Calculated properties

At the an estimate of Ce³⁺'s light (r2SCAN+U ΔSCF and a learned potential's force constants, scaled to measurement) level, orthorhombic Lu2W3O12 shows an estimated photon energy of 5d → 4f emission from trivalent cerium of 2.79 eV.
At the hybrid DFT (HSE06) level, InV2O6 [C2/m] shows a calculated direct band gap of 2.51 eV, a crystallographic density D_x of 5.02 g/cc and a formation energy with respect to competing phases of 53 meV/atom.
According to r2SCANh, FeRe2O8 [No. 12] has a calculated direct band gap of 1.54 eV and a crystallographic density D_x of 5.15 g/cc.
According to hybrid DFT (HSE06), NbO(AsO4) [No. 85] has a calculated direct band gap of 4.94 eV and a calculated fundamental gap including spin–orbit effects of 4.71 eV.
At the DFT (r2SCAN) level, Ra4HfO6 (10-10) [No. 167] shows a surface energy per unit area of 0.75 J m-2.
According to RPA, on RPBE's structures, Pt2Ag3 (0001) [No. 166] (sites: 2) has a RPA adsorption energy of CO of 0.01 eV.
According to r2SCAN+rVV10, ordered Mg0.8Cd0.2S [No. 156] has an average volume per atom of 23.0 Å³ per atom.
According to r2SCAN, from the Fermi surface, La2Ni9Al [No. 65] has an average unscreened plasma frequency of 2.95 eV.